Computed values

TiZrTa2Si2 (I4mm) | DFT-HSE06 (remark: without LO-TO splitting) | highest zone-center phonon: 402 cm⁻¹